DFT results

When a sheet of alpha-AuSe (C2/m) (1 layer) is calculated with PBE+D3, the N(E) within ~0.2 eV of E_F is 0.172 states/eV per atom.
When the Hf3Zr2TiN6(100) surface (#12) (9.5 Å film) is calculated with DFT-PBEsol, the N(E) within ~0.2 eV of E_F is 0.431 states/eV per atom.
We ran DFT-PBEsol on CuBi2 (#140) and found that its N(E) within ~0.2 eV of E_F is 0.513 states/eV per atom.
When Ta (#229) is calculated with DFT-PBE, the N(E) within ~0.2 eV of E_F is 1.304 states/eV per atom and the Fermi-surface average of v_F is 6.122 10⁵ m/s.
When the (010) surface of CoPdSi2 (P21/m) (9.9 Å film) is calculated with DFT-PBE, the N(E) within ~0.2 eV of E_F is 0.403 states/eV per atom.
We ran DFT-PBEsol on fluorite-type AuGa2 and found that its N(E) within ~0.2 eV of E_F is 0.327 states/eV per atom and its Fermi-surface average of v_F is 11.27 10⁵ m/s.
We ran DFT-PBE on a (001) film of AuSn4 (about 10 Å thick) and found that its N(E) within ~0.2 eV of E_F is 0.475 states/eV per atom.
We ran DFT (LDA) on a 2D sheet of TaMoS4 (#59) (1 layer) and found that its N(E) within ~0.2 eV of E_F is 0.456 states/eV per atom.
We ran DFT (r2SCAN) on MgZr (R-3m) and found that its N(E) within ~0.2 eV of E_F is 0.551 states/eV per atom and its Fermi-surface average of v_F is 4.471 10⁵ m/s.
When a 2D sheet of FeNbSe4 (#8) (2 layers) is calculated with DFT (LDA) (remark: doubtful), the N(E) within ~0.2 eV of E_F is 0.315 states/eV per atom.
When the L10 CuNi(110) surface (15.7 Å film) is calculated with rev-vdW-DF2 (remark: doubtful), the N(E) within ~0.2 eV of E_F is 1.233 states/eV per atom.
When the NbTi(100) surface (#65) (8.1 Å film) is calculated with DFT (LDA), the N(E) within ~0.2 eV of E_F is 1.298 states/eV per atom.